Trimethylaluminium adsorbed on a full inhibitor layer of butanethiol (bound by BuSH → C4H9S* + ½ H2; 6.1 per nm²), less one molecule per cell, on bare W(110) slab (simulation cell cross-section 1.48 nm²) was studied in transition-state theory on r2SCAN+rVV10 (remark: not checked against measurements; the reference layer relaxed to a lower form; with estimated vibrations), where its Arrhenius activation energy for molecular desorption (250 °C) equals 0.32 eV, its log10(ν_des / s⁻¹) for desorption of the intact molecule at 250 °C equals 15.9, its decadic logarithm of the molecular desorption rate constant in s⁻¹ at 150 °C equals 12.0 and its decadic logarithm of the molecular desorption rate constant in s⁻¹ at 250 °C equals 12.8.
Mo(CO)6 adsorbed on a full inhibitor layer of benzenethiol (bound by PhSH → C6H5S* + ½ H2; 2.8 per nm²), less one molecule per cell, on clean TiN(100) (simulation cell cross-section 1.78 nm²) was studied in transition-state theory on optB88-vdW//r2SCAN+rVV10 (remark: not checked against measurements; its electronic state is in doubt; with estimated vibrations), where its Arrhenius activation energy for molecular desorption (250 °C) equals 1.08 eV, its decadic logarithm of the molecular desorption rate constant in s⁻¹ at 150 °C equals 6.0, its decadic logarithm of the molecular desorption rate constant in s⁻¹ at 250 °C equals 8.5 and its decadic logarithm of the molecular desorption rate constant in s⁻¹ at 350 °C equals 10.1.
HfCl4 adsorbed on a full inhibitor layer of imidazole (bound by imidazole + OH* → C3H3N2* + H2O; 3.3 per nm²) on amorphous HfO2 with 6.7 OH per nm² (1.19 nm² cell) was studied in transition-state theory on HSE06-D3(BJ)//r2SCAN+rVV10 (remark: not checked against measurements; one patch of a glass that a learned potential made; with estimated vibrations), where its Arrhenius activation energy for molecular desorption (250 °C) equals 2.38 eV, its decadic logarithm of the molecular desorption rate constant in s⁻¹ at 150 °C equals -9.9, its decadic logarithm of the molecular desorption rate constant in s⁻¹ at 250 °C equals -4.4 and its decadic logarithm of the molecular desorption rate constant in s⁻¹ at 350 °C equals -0.8.
Within transition-state theory on r2SCAN+rVV10, tetrakis(dimethylamido)hafnium adsorbed on a full inhibitor layer of pentanenitrile (bound by BuCN → C5H8N* + ½ H2; 2.5 per nm²) on bare Ru(0001) slab (simulation cell cross-section 1.57 nm²) (remark: not checked against measurements; with estimated vibrations) is found to have an Arrhenius activation energy for molecular desorption (250 °C) of 0.76 eV, a log10(ν_des / s⁻¹) for desorption of the intact molecule at 250 °C of 19.1, a decadic logarithm of the molecular desorption rate constant in s⁻¹ at 150 °C of 10.1, a decadic logarithm of the molecular desorption rate constant in s⁻¹ at 250 °C of 11.8 and a decadic logarithm of the molecular desorption rate constant in s⁻¹ at 350 °C of 13.0.
Within transition-state theory on HSE06-D3(BJ)//r2SCAN+rVV10, bis(cyclopentadienyl)nickel adsorbed on amorphous Si3N4 with 4.3 NH2 and 4.3 NH per nm² (1.16 nm² cell) (remark: not checked against measurements; one patch of a glass that a learned potential made; the slab has a lower form) is found to have an Arrhenius activation energy for molecular desorption (250 °C) of 0.66 eV, a decadic logarithm of the molecular desorption rate constant in s⁻¹ at 150 °C of 8.4, a decadic logarithm of the molecular desorption rate constant in s⁻¹ at 250 °C of 10.0, a decadic logarithm of the molecular desorption rate constant in s⁻¹ at 350 °C of 11.0 and a decadic logarithm of the molecular desorption rate constant in s⁻¹ at 450 °C of 11.7.
Within transition-state theory on r2SCAN+rVV10, bis(ethylcyclopentadienyl)ruthenium adsorbed on a full inhibitor layer of (dimethylamino)dimethyl(octyl)silane (bound by SiMe2(nOct)(NMe2) + H* → SiC10H23* + C2H7N; 2.8 per nm²) on amorphous SiO2 with 4.1 OH/nm² (simulation cell cross-section 1.45 nm²) (remark: not checked against measurements; one patch of a glass that a learned potential made; the slab has a lower form; with estimated vibrations) is found to have an Arrhenius activation energy for molecular desorption (250 °C) of 0.96 eV, a log10(ν_des / s⁻¹) for desorption of the intact molecule at 250 °C of 18.2, a decadic logarithm of the molecular desorption rate constant in s⁻¹ at 150 °C of 6.7, a decadic logarithm of the molecular desorption rate constant in s⁻¹ at 250 °C of 9.0 and a decadic logarithm of the molecular desorption rate constant in s⁻¹ at 350 °C of 10.4.
Bis(acetylacetonato)dioxomolybdenum adsorbed on a full inhibitor layer of acetylacetone (enol) (bound by Hacac + OH* → C5H7O2* + H2O; 3.6 per nm²), less one molecule per cell, on amorphous Al2O3 with 7.2 OH per nm² (1.11 nm² cell) was studied in transition-state theory on r2SCAN+rVV10 (remark: not checked against measurements; crowded by its periodic images; one patch of a glass that a learned potential made; the slab has a lower form; with estimated vibrations), where its Arrhenius activation energy for molecular desorption (250 °C) equals 0.98 eV, its log10(ν_des / s⁻¹) for desorption of the intact molecule at 250 °C equals 18.6, its decadic logarithm of the molecular desorption rate constant in s⁻¹ at 150 °C equals 6.8, its decadic logarithm of the molecular desorption rate constant in s⁻¹ at 250 °C equals 9.1 and its decadic logarithm of the molecular desorption rate constant in s⁻¹ at 350 °C equals 10.6.
Within transition-state theory on optB88-vdW//r2SCAN+rVV10, bis(ethylcyclopentadienyl)ruthenium adsorbed on bare TiC(100) (1.21 nm² cell) (remark: not checked against measurements) is found to have an Arrhenius activation energy for molecular desorption (250 °C) of 0.97 eV, a decadic logarithm of the molecular desorption rate constant in s⁻¹ at 150 °C of 6.3, a decadic logarithm of the molecular desorption rate constant in s⁻¹ at 250 °C of 8.5, a decadic logarithm of the molecular desorption rate constant in s⁻¹ at 350 °C of 10.0 and a decadic logarithm of the molecular desorption rate constant in s⁻¹ at 450 °C of 11.0.
Within transition-state theory on r2SCAN+rVV10, MoCl5 adsorbed on a full inhibitor layer of phenylphosphonic acid (bound by PhPO3H2 → PC6H6O3* + ½ H2; 2.0 per nm²) on bare Mo(110) (1.54 nm² cell) (remark: not checked against measurements; each molecule is taken to wait as the bound ion; the adsorbed precursor is ionized, so this holds only at about one per cell; with estimated vibrations) is found to have an Arrhenius activation energy for molecular desorption (400 °C) of 2.70 eV, a log10(ν_des / s⁻¹) for desorption of the intact molecule at 400 °C of 16.8, a decadic logarithm of the molecular desorption rate constant in s⁻¹ at 250 °C of -9.2, a decadic logarithm of the molecular desorption rate constant in s⁻¹ at 400 °C of -3.4 and a decadic logarithm of the molecular desorption rate constant in s⁻¹ at 550 °C of 0.3.
Bis(ethylbenzene)molybdenum adsorbed on bare Cu(111) (1.48 nm² cell) was studied in transition-state theory on rev-vdW-DF2//r2SCAN+rVV10 (remark: this method missed its lab check on desorption; a structure isn't fully relaxed; crowded by its periodic images; the adsorbed molecule is an ion), where its Arrhenius activation energy for molecular desorption (250 °C) equals 1.25 eV, its decadic logarithm of the molecular desorption rate constant in s⁻¹ at 150 °C equals 2.7, its decadic logarithm of the molecular desorption rate constant in s⁻¹ at 250 °C equals 5.6, its decadic logarithm of the molecular desorption rate constant in s⁻¹ at 350 °C equals 7.5 and its decadic logarithm of the molecular desorption rate constant in s⁻¹ at 450 °C equals 8.8.